Computed values

RPBE at r²SCAN's lattice run on GaN, B_Ga-F_i complex, charge -1, C3v symmetry finished: bond length B-F (at the defect) = 1.381 Å
PBEsol ΔSCF on r²SCAN+rVV10 geometries run on α-cristobalite SiO2(101) with a surface OCH3 density of 4.9 nm⁻², C atom (in C2H6In; bonded to 3 H and In; one of 2 alike) of reacted InMe3 (split into C2H6In (on O) and C2H6 (with CH3 from the slab, with no bond to the surface)), coverage 0.61 per nm² (remark: its lab check passed, but had no case like this; other products may be lower) finished: core-level C 1s binding energy (from the vacuum level of the adsorbate-free surface, calibrated to one measured line) = 288.34 eV
optB88-vdW//rev-vdW-DF2 run on Al(CH3)3 on Al-terminated RuAl(100) with 13.0 F atoms per nm² preadsorbed, 1.07 nm² cell (remark: the same calculation in rev-vdW-DF2 missed its lab check on clean surfaces; the surface itself rearranges; the layer rearranges into a higher form than its reference, and a lower one may exist; it binds differently on the clean surface) finished: change in adsorption energy from the clean surface (positive if weaker) = 0.19 eV
PBEsol on HSE06 geometries run on SiO2/4H-SiC(1-100), O vacancy (charge 0; 4.6 Å into the amorphous SiO2 from the interface; nearest its centre are Si at 1.5 Å, Si at 1.5 Å and O at 2.5 Å) in a stack (remark: atoms' shifts narrowly missed their lab check; one small model of the interface) finished: initial-state O 1s binding-energy shift caused by the defect (one atom 3.1 Å from the defect's centre) = 0.03 eV, initial-state O 1s binding-energy shift caused by the defect (one atom 3.5 Å from the defect's centre) = -0.02 eV, initial-state Si 2p binding-energy shift caused by the defect (mean over 2 atoms 3.7 Å from the defect's centre) = 0.04 eV, initial-state O 1s binding-energy shift caused by the defect (mean over 2 atoms 3.8 Å from the defect's centre) = 0.01 eV, initial-state Si 2p binding-energy shift caused by the defect (one atom 3.8 Å from the defect's centre) = -0.01 eV, initial-state Si 2p binding-energy shift caused by the defect (mean over 2 atoms 4.0 Å from the defect's centre) = 0.05 eV